Computed values

compound, case, theory, remark, length of the O–Ru bond [Å], O(adsorbate)-C(surface) bond distance [Å], vertical distance above the highest heavy atom of the adsorbate-free surface [Å]
α-cristobalite SiO2(101) slab with 4.9 Si-bound CH3 per nm² of surface, "O atom (in O4Ru; bonded to Ru, and to C of the surface) of reacted RuO4 (turned into CH3O4Ru (with CH3 from the slab, on Si)), surface coverage 0.61 nm⁻²", r2SCAN+rVV10, other products may be lower, 1.87, 1.42, 1.8